First-principles data

La-Co-Pd compound La₄CoPd in P2/m
functional: DFT (PBEsol)
DOS near E_F (about ±0.4 eV): 1.098 states/eV per atom
ΔH_mix relative to La₂Pd (R3̄m) and La₂Co (R3̄m): -11.04 meV per atom

Cu4 Ni1 S7 Si2 in P1
functional: DFT (PBEsol)
DOS near E_F (about ±0.4 eV): 0.450 states/eV per atom
spin polarization P close to the Fermi level: -17.62 %
largest atomic spin magnetic moment: 0.674 μ_B

MoNi₂Si₃ (molybdenum nickel silicide) in Pmc2₁
functional: DFT (r2SCAN)
DOS near E_F (about ±0.4 eV): 0.249 states/eV per atom

LaIr₄B₄ (lanthanum iridium boride) in P4₂/n, Al(B) defect, site fraction 1/16
functional: DFT (r2SCAN)
DOS near E_F (about ±0.4 eV): 0.281 states/eV per atom

B2 NiAl in Pm3̄m, Pt(Al) defect, site fraction 1/16
functional: LAK
DOS near E_F (about ±0.4 eV): 0.455 states/eV per atom

Mn-Pt-Ni compound Mn₂Pt₂Ni₇ in C2/m
functional: DFT (LDA)
DOS near E_F (about ±0.4 eV): 1.390 states/eV per atom
spin polarization P close to the Fermi level: -14.20 %
largest atomic spin magnetic moment: 3.168 μ_B

MnCrCo₂Ge₂ (manganese chromium cobalt germanide) in C2/m
functional: DFT (PBEsol)
DOS near E_F (about ±0.4 eV): 0.846 states/eV per atom
spin polarization P close to the Fermi level: 2.48 %
largest atomic spin magnetic moment: 2.500 μ_B
ΔH_mix relative to MnCoGe (P63/mmc) and CrCoGe (P63/mmc): -3.237 meV per atom

Ca-Nb-Pd compound CaNbPd₆ in P4/mmm
functional: optB88-vdW
remark: doubtful
DOS near E_F (about ±0.4 eV): 0.476 states/eV per atom

Y₄ZrSi₃ (yttrium zirconium silicide) in P3̄1m, Nb(Zr) defect, site fraction 1/4
functional: DFT (PBEsol)
DOS near E_F (about ±0.4 eV): 0.769 states/eV per atom

Ba₂Pt₆GaGe (barium platinum gallium germanide) in R3̄m, V(Ba)[0] defect, 30-atom supercell
functional: DFT (PBEsol)
DOS near E_F (about ±0.4 eV): 0.356 states/eV per atom

Ba₂ScIrO₆ (barium scandium iridium oxide) in Fm3̄m, Scᵢ[0] defect, 30-atom supercell
functional: r²SCAN+rVV10
DOS near E_F (about ±0.4 eV): 0.181 states/eV per atom
spin polarization P close to the Fermi level: -68.88 %
net spin magnetization integrated over the cell: 2.999 μ_B
largest atomic spin magnetic moment: 0.834 μ_B

Ge1 Si5 Ti2 V8 in P1, Ti(V)[0] defect (site 4 of 4), 32-atom supercell
functional: DFT (LDA)
DOS near E_F (about ±0.4 eV): 0.824 states/eV per atom